1. calcium niobium oxide (Ca5NbO6) (C2/m): PBEsol E_form -2.74 eV per atom
2. S5 Se3 Ta1 W3 (Pm), Mo substituting for W (next to 2 S and 4 Se), 1-in-6 replacement: GFN1-xTB (tight binding) (remark: doubtful: the cells may differ in a second way, such as a distortion that only some of them made, so their differences needn't come from the stated change) average DOS within approximately ±0.4 eV of the Fermi level 0.276 states/eV per atom